Calculated properties

Sr6In5Al [Cmmm] / r²SCAN / absorptive part of the interband relative permittivity at 3 eV: 5.0 / absorptive part of the interband relative permittivity at 5 eV: 4.8
Be13Nd [Fm-3c] / r²SCAN / absorptive part of the interband relative permittivity at 0.5 eV: 56 / absorptive part of the interband relative permittivity at 0.75 eV: 21 / absorptive part of the interband relative permittivity at 1 eV: 18 / absorptive part of the interband relative permittivity at 1.25 eV: 14 / absorptive part of the interband relative permittivity at 1.5 eV: 13 / absorptive part of the interband relative permittivity at 2 eV: 15
Sc4Zr5 [I4/mmm] / r²SCAN / absorptive part of the interband relative permittivity at 3 eV: 14 / absorptive part of the interband relative permittivity at 5 eV: 6.0
orthorhombic AlPdY / r²SCAN / absorptive part of the interband relative permittivity at 0.5 eV: 49 / absorptive part of the interband relative permittivity at 0.75 eV: 38 / absorptive part of the interband relative permittivity at 1 eV: 38 / absorptive part of the interband relative permittivity at 1.25 eV: 35 / absorptive part of the interband relative permittivity at 1.5 eV: 25 / absorptive part of the interband relative permittivity at 2 eV: 18
As3Pr4 [I-43d] / r2SCAN+rVV10 / absorptive part of the interband relative permittivity at 3 eV: 9.8 / absorptive part of the interband relative permittivity at 5 eV: 9.8
Ni8ZnGe2 [Immm] / r²SCAN / absorptive part of the interband relative permittivity at 0.5 eV: 88 / absorptive part of the interband relative permittivity at 0.75 eV: 62 / absorptive part of the interband relative permittivity at 1 eV: 56 / absorptive part of the interband relative permittivity at 1.25 eV: 42 / absorptive part of the interband relative permittivity at 1.5 eV: 31 / absorptive part of the interband relative permittivity at 2 eV: 16
CoGa4 [R-3m] / r²SCAN / absorptive part of the interband relative permittivity at 3 eV: 19 / absorptive part of the interband relative permittivity at 5 eV: 5.7
AlLa2Si2 [P4/mbm] / r²SCAN / absorptive part of the interband relative permittivity at 3 eV: 16 / absorptive part of the interband relative permittivity at 5 eV: 8.9
Ag3Au2Zn [Cmmm] / r²SCAN / absorptive part of the interband relative permittivity at 0.5 eV: 79 / absorptive part of the interband relative permittivity at 0.75 eV: 31 / absorptive part of the interband relative permittivity at 1 eV: 15 / absorptive part of the interband relative permittivity at 1.25 eV: 9.2 / absorptive part of the interband relative permittivity at 1.5 eV: 5.2 / absorptive part of the interband relative permittivity at 2 eV: 3.7
AgIn2Ti [P4/mmm] / r²SCAN / absorptive part of the interband relative permittivity at 3 eV: 19 / absorptive part of the interband relative permittivity at 5 eV: 8.3
MnS2Sn [R-3m] / r²SCAN / absorptive part of the interband relative permittivity at 0.5 eV: 44 / absorptive part of the interband relative permittivity at 0.75 eV: 21 / absorptive part of the interband relative permittivity at 1 eV: 16 / absorptive part of the interband relative permittivity at 1.25 eV: 13 / absorptive part of the interband relative permittivity at 1.5 eV: 13 / absorptive part of the interband relative permittivity at 2 eV: 12
Sr2Pt3Zn5 [Ibam] / r²SCAN / absorptive part of the interband relative permittivity at 3 eV: 8.7 / absorptive part of the interband relative permittivity at 5 eV: 4.3
Pt3Si [P4/mbm] / r²SCAN / absorptive part of the interband relative permittivity at 0.5 eV: 35 / absorptive part of the interband relative permittivity at 0.75 eV: 42 / absorptive part of the interband relative permittivity at 1 eV: 45 / absorptive part of the interband relative permittivity at 1.25 eV: 42 / absorptive part of the interband relative permittivity at 1.5 eV: 40 / absorptive part of the interband relative permittivity at 2 eV: 28
Au3La6N2 [I4/mmm] / r²SCAN / absorptive part of the interband relative permittivity at 3 eV: 6.0 / absorptive part of the interband relative permittivity at 5 eV: 7.6
Al3RhZr3 [Cmcm] / r²SCAN / absorptive part of the interband relative permittivity at 0.5 eV: 52 / absorptive part of the interband relative permittivity at 0.75 eV: 36 / absorptive part of the interband relative permittivity at 1 eV: 33 / absorptive part of the interband relative permittivity at 1.25 eV: 29 / absorptive part of the interband relative permittivity at 1.5 eV: 22 / absorptive part of the interband relative permittivity at 2 eV: 17
Ge4PtRh3Sr2 [P-4m2] / r²SCAN / absorptive part of the interband relative permittivity at 0.5 eV: 90 / absorptive part of the interband relative permittivity at 0.75 eV: 53 / absorptive part of the interband relative permittivity at 1 eV: 41 / absorptive part of the interband relative permittivity at 1.25 eV: 33 / absorptive part of the interband relative permittivity at 1.5 eV: 20 / absorptive part of the interband relative permittivity at 2 eV: 8.7